[detailed balance with unit sticking on r²SCAN+rVV10//rev-vdW-DF2] AlCl3/Al3Ta(110) (Al-terminated) (remark: the same calculation in rev-vdW-DF2 missed its lab check on binding energies): base-10 logarithm of the desorption rate constant in s⁻¹ at 200 °C = -8.6, base-10 logarithm of the desorption rate constant in s⁻¹ at 300 °C = -4.3, base-10 logarithm of the desorption rate constant in s⁻¹ at 400 °C = -1.3
[r²SCAN on r²SCAN+rVV10 geometries] low-k organosilicate glass (SiCOH) with a 2:3 CH3:Si ratio (Si27C18O45H54 supercell), reaction Si-O + CH3OH → Si-OCH3 + H-O of one molecule with one Si-O bond, mean over 3 typical bonds (remark: the same calculation in r2SCAN+rVV10 missed its lab check on reaction energies; the glass is a bond-switching model): overall reaction energy from the free gas molecule and guest-free glass to the product (negative if downhill) = 0.42 eV
[transition-state theory on optB88-vdW//r²SCAN+rVV10] a-Si3N4 with 4.3 NH2/nm² and 4.3 NH/nm², reaction N-H* + SiCl4 → N-SiCl3* + HCl, 1.16 nm² cell, gas at 10 Pa (remark: r2SCAN+rVV10 missed its lab check on sticking probabilities; its edge-sharing tetrahedra may be unusually reactive; one patch of a glass that a learned potential made; the slab has a lower form): log10 of the probability of reaction per gas-surface collision at 250 °C = -0.3
[ωB97M-V//ωB97X-D3(BJ)] gas-phase dissociation SiMe2(OtBu)⁺ → SiMe2 + OtBu⁺ (rearranged) (remark: not checked against measurements): fragmentation energy at 0 K = 3.90 eV
[LAK ΔSCF on r²SCAN geometries] a-InGaZnO (In:Ga:Zn = 2:2:1), O atom (of a hydroxyl; neighbours Zn at 1.99 Å (which has 4 O), In at 2.17 Å (5 O), In at 2.59 Å (6 O); H at 1.010 Å; 1.01 Å from the defect) at interstitial H (charge +1; as a hydroxyl; nearest metals Zn at 2.4 Å, In at 2.6 Å, In at 2.7 Å, Zn at 2.8 Å and Ga at 2.9 Å) (remark: a learned potential made the glass; without the cell's charged background, about 0.2 eV higher per unit of positive charge): O 1s chemical shift in binding energy, referenced to the average of all O sites in the defect-free film = 0.93 eV
[HSE06-D3(BJ)//r²SCAN+rVV10 with a ωB97M-V cluster correction] otherwise Cl-covered Ge(001)-2×1, reaction GaCl3(g) → GaCl2* + Cl* (dissociative adsorption) at the two atoms of one dimer (bare Ge and bare Ge), 2.56 nm² cell (remark: not checked against measurements): reaction energy relative to the separated reactants = -1.81 eV
[a collision-limit estimate on r²SCAN-D4//PBE0-D3(BJ)] the gas-phase reaction WOCl4(OH2) → WOCl4 + H2O (remark: not checked against measurements): log10 of the upper-bound first-order rate constant (s⁻¹) in the high-pressure limit at 200 °C = 10.3, log10 of the upper-bound first-order rate constant (s⁻¹) in the high-pressure limit at 300 °C = 11.3, log10 of the upper-bound first-order rate constant (s⁻¹) in the high-pressure limit at 400 °C = 12.0
[LAK ΔSCF on r²SCAN geometries] amorphous InGaZnO4 (cooled at 3 K/ps), O atom (neighbours Ga at 1.82 Å (which has 4 O), Zn at 1.89 Å (3 O), In at 2.23 Å (6 O); 2.67 Å from the defect) at an O vacancy (charge 0; the missing O was bonded to 1 Ga and 2 Zn; nearest metals Zn at 1.5 Å, Ga at 1.7 Å, Zn at 1.9 Å, Zn at 3.2 Å and Zn at 3.5 Å) (remark: not checked against measurements; a learned potential made the glass): O 1s chemical shift in binding energy, referenced to the average of all O sites in the defect-free film = -0.21 eV
[r²SCAN] a-InGaZnO (In:Ga:Zn = 3:1:2), O atom (bonded to 3 Ga; 2.67 Å from the defect) at interstitial H (charge -1; as H on metal; nearest metals Zn at 1.7 Å, Ga at 1.8 Å, In at 2.6 Å, Ga at 3.2 Å and Zn at 3.2 Å) (remark: not checked against measurements; a learned potential made the glass; usually not the lowest form at this charge; without the cell's charged background, about 0.2 eV higher per unit of positive charge; with the core hole its sign may differ): initial-state O 1s core-level shift (CLS) from the mean O binding energy in the defect-free film = -0.43 eV, initial-state O 1s core-level binding energy shift relative to the same atom in the defect-free structure = -0.30 eV
[PBEsol ΔSCF on r²SCAN+rVV10 geometries] clean TiN(100) slab, C atom (bonded to 3 H and O) of intact adsorbed MeOH, coverage 0.86 per nm² (remark: not checked against measurements): core-level C 1s binding-energy shift (relative to C bonded to 3 H and O in gaseous MeOH, after adding the adsorbate-free surface's work function) = -1.94 eV
[rev-vdW-DF2] hydroxyl-terminated hexagonal La2O3(0001) with a surface OH density of 10.0 nm⁻², band of the O-H stretch of OH bonded to two La (mixed with the O-H stretch of OH bonded to three La; one mode per cell), 1.2 nm² cell (remark: one of several forms of this termination): mean internuclear distance r of the bonds taking part in the stretch = 0.972 Å
[HSE06 on r²SCAN geometries] a-InGaZnO (In:Ga:Zn = 2:1:2), Zn atom (bonded to 4 O; 3.54 Å from the defect) at an O vacancy holding one H (charge +1; as H on metal; the missing O was bonded to 3 In; nearest metals In at 2.1 Å, In at 2.1 Å, In at 2.6 Å, In at 3.3 Å and Zn at 3.5 Å) (remark: such values missed their lab check; a learned potential made the glass): ⁶⁷Zn C_Q = 16.4 MHz
[detailed balance with unit sticking on rev-vdW-DF2] Zn(iPr-amd)(C2H5) adsorbed on Cu(111), iPr-amd: N,N'-diisopropylacetamidinate (remark: this method missed its lab check on binding energies; some starts fell apart, so it may be short-lived): base-10 logarithm of the desorption rate constant in s⁻¹ at 200 °C = 4.8, base-10 logarithm of the desorption rate constant in s⁻¹ at 300 °C = 7.5, base-10 logarithm of the desorption rate constant in s⁻¹ at 400 °C = 9.3
[PBEsol ΔSCF on r²SCAN+rVV10 geometries] Ir(111), with a quarter layer of O in fcc hollows (2×2), Cl atom (in Cl2Si; bonded to Si) of reacted Si2Cl6 (split into Cl2Si (on Ir and O), Cl3OSi (with O from the slab, on Ir) and Cl (on Ir)), coverage 0.98 per nm² (remark: its lab check passed, but had no case like this; other products may be lower): Cl 2p3/2 BE (vs. E_F, one-point calibration to experiment) = 198.77 eV
[HSE06 on r²SCAN geometries] a-InGaZnO (In:Ga:Zn = 1:3:6), O atom (bonded to 2 In and 2 Zn at 2.01 to 2.25 Å), defect-free, quenched sample 4 (remark: such values missed their lab check; a learned potential made the glass): C_Q(¹⁷O) = -1.51 MHz
[PBEsol] polar o-ZrO2 with 6.25% of the cations replaced by Ce, (111) film at +2% biaxial strain, one quasi-random Zr30Ce2O64 cell, single domain, axis 1 the long one and 3 along the polarization as counted from fluorite (remark: not checked against measurements): elastic stiffness C11 = 285 GPa, elastic stiffness C22 = 352 GPa, elastic stiffness C33 = 349 GPa, elastic stiffness C23 = 114 GPa, elastic stiffness C13 = 84 GPa, elastic stiffness C12 = 107 GPa
[r²SCAN-D4//ωB97X-D3(BJ)] bond scission in a free CF3CH2CH3 molecule to form CF3 and C2H5, parent molecule: 1,1,1-trifluoropropane (remark: not checked against measurements): energy required to break the bond at T = 0 K = 3.93 eV
[ωB97X-D3(BJ)] homogeneous gas-phase protolytic reaction between TiI4 and H2O2 producing Ti(OOH)I3 and HI: ΔS‡ (298 K, 1 bar, singlet path, vs. separated reactants) = -159.4 J/(mol K), ΔE_ZPE (singlet TS minus separated reactants) = -9.5 kJ mol⁻¹
[optB88-vdW//rev-vdW-DF2] NH3* dissociation to NH2* + H* at the (110) surface of tungsten (remark: the same calculation in rev-vdW-DF2 missed its lab check): activation barrier relative to the adsorbed reactant = 0.92 eV, saddle-point energy with respect to the gaseous reactant = -0.28 eV
[r²SCAN+rVV10] SiMe3(NHSiMe3) adsorbed on bare CoSi2(111), ending in a Si-Co-Si trilayer, coverage 0.91 per nm², intact: shortest nonbonded distance from H of the adsorbed species to Si of the substrate surface = 2.94 Å
[r²SCAN-D4/SMD//B3LYP-D4] the aqueous oxidation of the Ge-Si bond of Ge(OSiH3)(SiH3)2-SiH3 (a cluster model of SiGe under its native oxide) by H2O2, 3 further explicit waters, etchant at 1 mol/L, multistep oxidation (remark: this method missed its lab check): Gibbs free energy of the reactant complex relative to the separated reactants at 25 °C = 26.1 kJ mol⁻¹, IM1 Gibbs energy minus the sum of the isolated reactant Gibbs energies (bond unbroken, T = 25 °C) = 64.8 kJ mol⁻¹, Gibbs free energy of the second intermediate (bond cleaved, nothing in its place) relative to the separated reactants at 25 °C = 56.4 kJ mol⁻¹, Gibbs energy of the third transition state relative to the separated reactants (Ge-O forms, O-O breaks and 2 H transfers, 25 °C) = 81.7 kJ/mol, free energy of the product complex with respect to the isolated reactants at 25 °C = -412.7 kJ mol⁻¹
[r²SCAN with HSE06 band edges] HfZrO4 (Cmmm), Au on Zr's site, in the growth that favours it most, with chemical potentials relative to the elements of 0 eV for Au and -9.04 eV for Zr (remark: the host itself is unstable; the chemical potentials are unsure; not checked against measurements): E_form at the VBM (q = +1) = 1.50 eV, E_form at the VBM (q = 0) = 3.31 eV, E_form at the VBM (q = -1) = 5.19 eV, E_form at the VBM (q = -2) = 7.98 eV, E_form at the VBM (q = -3) = 11.26 eV, formation energy with the Fermi level at midgap = 2.54 eV
[HSE06+D3(BJ)//r²SCAN+rVV10] Ru_6 cluster on a 1T-SnS2 monolayer, lowest form found, unreacted with the surface (remark: the same calculation in r2SCAN+rVV10 missed its lab check; a larger cell may hold a lower, longer shape; rests on an intact structure that is metastable against reacting with the surface; the program warned about an electronic state): −E_form per atom of the adsorbed cluster, relative to isolated adatoms (positive = stable) = -0.19 eV, mean adsorption energy per atom relative to free atoms (positive = exothermic) = 4.23 eV
[rev-vdW-DF2] SiF3N(CH3)2 adsorbed on Si-terminated tetragonal WSi2(112): nearest-neighbour N_ads–Si_surf distance = 2.12 Å, d(C–N) in the adsorbate = 1.50 Å, d(N–Si) in the adsorbate = 1.77 Å, maximum Si-F bond length within the adsorbate = 1.59 Å
[B2GP-PLYP-D3(BJ)//ωB97X-D3(BJ)] gas-phase ion-pair formation e⁻ + GaMe3(CO) → GaMe3⁻ + CO⁺ + e⁻ (remark: not checked against measurements): thermochemical threshold E_th(0 K) = 14.40 eV
[transition-state theory on HSE06-D3(BJ)//r²SCAN+rVV10] amorphous Al2O3 with 7.2 OH per nm², reaction O-H* + AlMe2(OiPr) → O-AlMe2* + iPrOH (AlMe2(OiPr) = isopropoxodimethylaluminium) at a full inhibitor layer of bis(dimethylamino)dimethylsilane (bound by SiMe2(NMe2)2 + H* → SiC4H12N* + C2H7N; 1.8 per nm²), 1.11 nm² cell, gas at 10 Pa (remark: not checked against measurements; one patch of a glass that a learned potential made; the slab has a lower form; with estimated vibrations): base-10 logarithm of the unimolecular rate constant from the adsorbed state in s⁻¹ at 250 °C = 0.1
[HSE06 on r²SCAN geometries] cadmium sulphide (P6_3mc), four-layer cubic inclusion on (0001), both faces together: electron potential energy discontinuity at the fault, positive if higher on the cation-face side = -0.164 eV
[B2GP-PLYP-D3(BJ)//ωB97X-D3(BJ)] the gas-phase dissociative ionization e⁻ + Mo(iPr)F5 → Mo(iPr)F4 + F⁺ + 2 e⁻ (remark: not checked against measurements): thermochemical threshold E_th(0 K) = 20.72 eV
[scalar-relativistic ωB97M-V] Ca–W pair (neutral atoms, isolated), lowest electronic state found, relative to the separate atoms (remark: not checked against measurements): V(r = 0.7 Å) = 622.5 eV, V(r = 0.8 Å) = 370.7 eV, V(r = 0.9 Å) = 226.7 eV
[LC-ωPBE-D3(BJ)/SMD//B3LYP-D4 with no outer waters] reaction [Cu(H2O)4]⁺ + C6H5N3 ⇌ [Cu(C6H5N3)(H2O)2]⁺ + 2 H2O in water, ligand, in any protonation state: benzotriazole (remark: the same calculation in ωB97M-V/SMD missed its lab check; the method's mean absolute error on like measurements is 8.8 log units): log10 of the stability constant at 25 °C = 7.1
[r²SCAN+rVV10] SiH4 adsorbed on bare α-MoO3(010), coverage 0.77 per nm², intact (remark: not checked against measurements; at best metastable, as a reacted form is lower in r2SCAN+rVV10): E_ads (negative for stable adsorption) = -0.20 eV
[B2GP-PLYP-D3(BJ)//ωB97X-D3(BJ)] gaseous NbOCl⁻, quartet, anion of: chlorooxoniobium (remark: the doublet is spin-contaminated, so the true gap may differ much): relative electronic energy of the doublet state (quartet = 0) = 0.27 eV